monoclinic hafnium oxide, In–Ti complex (In_Hf–Ti_Hf), defect charge 0, electron spin 1/2, point symmetry ~C1 | DD-PBE0 on HSE06 geometries (remark: a lower, rearranged state exists) | net spin on all the Hf atoms: -0.01 electrons | net spin on all the In atoms: 0.00 electrons | net spin on all the O atoms: 1.05 electrons | net spin on all the Ti atoms: -0.03 electrons